Simulation summary

compound & case & theory & ⟨d$_{NN}$⟩ [angstrom] & vertical height h between the lowest and highest atoms [angstrom] & nearest-neighbour distance from a substitution site to the rest of the slab [angstrom] \\
\hline
MoIr & (110) film, roughly 10 Å in thickness, a {100} face of the cubic parent, outermost iridium substituted with cobalt & DFT (PBEsol) & 2.585 & 7.421 & 2.524 \\